Compound	Space group	Case	Method	Remark	Principal ³¹P hyperfine value (smallest in size) [MHz]	Principal ³¹P hyperfine value (middle in size) [MHz]	Principal ³¹P hyperfine value (largest in size) [MHz]
zinc-blende InP	F-43m	S on P's site next to a vacancy of P, charge +1, spin 1/2, about C1 symmetry, nucleus: P with 4 In at 2.55 to 2.57 Å, 2.57 Å from the atom with the most spin	HSE	this charge is never the stable one; the isotropic part lacks core polarization	96.7	98.3	151
4H-SiC	P63mc	Mg on Si's site next to P on C's site, 4H polytype, charge +1, spin 1, on the quasi-cubic site of C and the quasi-cubic site of Si, about Cs symmetry, nucleus: P with 3 Si at 2.14 to 2.16 Å and 1 Mg at 2.36 Å, part of the defect, 3.19 Å from the atom with the most spin	HSE	the isotropic part lacks core polarization	104	107	183